{"formula": "bare monoclinic HfO2(-111)", "case": "reaction MeOH → OMe* + H* (dissociative adsorption), 1.31 nm² cell", "xc": "r2SCAN+rVV10", "remark": "charges from the smooth valence density", "Bader charge of the reacting Hf atom at the transition state [e]": 2.67, "Bader charge of the reacting H atom at the transition state [e]": 0.64}